DFT results

Nb2O4BrCl [Pmn2_1, no. 31]
functional: r²SCAN+rVV10
ΔHf: -2.43 eV per atom

PbBi2O6 [P-31m]
functional: r²SCAN+rVV10
ΔHf: -1.04 eV per atom

Ta3BSe [Cmcm]
functional: r²SCAN+rVV10
ΔHf: -0.64 eV per atom

defect chalcopyrite ZnGa2S4
functional: r2SCAN meta-GGA
ΔHf: -0.89 eV per atom

γ′-Ni3Al
functional: r2SCAN meta-GGA
ΔHf: -0.42 eV per atom
lab value: formation enthalpy -37.5 kcal/mol (L1_2)

Ba3Sc2O5Se [P4/mmm, no. 123]
functional: r2SCAN meta-GGA
ΔHf: -3.26 eV per atom

SnS2 [R-3m, no. 166]
functional: HSE06+D3
ΔHf: -0.52 eV per atom
lab value: SnS2 (hexagonal, P-3m1): formation enthalpy -153.6 kJ/mol (298.15 K)

CsNbB2O6 [Pmn2_1, no. 31]
functional: r2SCAN meta-GGA
ΔHf: -2.71 eV per atom

Li2SnCl6 [P-31m, no. 162]
functional: r²SCAN+rVV10
ΔHf: -1.65 eV per atom

SrYAsS [P4/mmm, no. 123]
functional: r2SCAN meta-GGA
ΔHf: -2.04 eV per atom

YCI [C2/m, no. 12]
functional: r²SCAN+rVV10
ΔHf: -1.06 eV per atom

Ta4VC5 [I4/m]
functional: r2SCAN meta-GGA
ΔHf: -0.65 eV per atom

Li3Ba4PdP2 [R3m]
functional: r2SCAN meta-GGA
ΔHf: -0.76 eV per atom

Be4P6N12S [P1, no. 1]
functional: r2SCAN meta-GGA
ΔHf: -0.79 eV per atom

GeTe [R-3m, no. 166]
functional: r²SCAN+rVV10
ΔHf: 0.06 eV per atom
lab value: GeTe (R3m): formation enthalpy -32.64 kJ/mol (298 K)

BaTa2O3(AsO4)2 [R32, no. 155]
functional: r2SCAN meta-GGA
ΔHf: -2.43 eV per atom

ScRe2SiC [Cmcm, no. 63]
functional: r2SCAN meta-GGA
ΔHf: -0.40 eV per atom

Cs2BeTiO4 [F-43m]
functional: r2SCAN meta-GGA
ΔHf: -2.66 eV per atom

K2ZnTe2 [Ibam, no. 72]
functional: r²SCAN+rVV10
ΔHf: -1.03 eV per atom

LaNiIn [P-62m, no. 189]
functional: r2SCAN meta-GGA
ΔHf: -0.50 eV per atom

BaNi2Si2 [I4/mmm, no. 139]
functional: r2SCAN meta-GGA
ΔHf: -0.52 eV per atom

CdP2H6Br2 [C2/m, no. 12]
functional: r²SCAN+rVV10
ΔHf: -0.33 eV per atom

Ra2Ir [Fm-3m]
functional: r²SCAN+rVV10
ΔHf: 0.00 eV per atom

BaGa2H2 [P-3m1, no. 164]
functional: r2SCAN meta-GGA
ΔHf: -0.56 eV per atom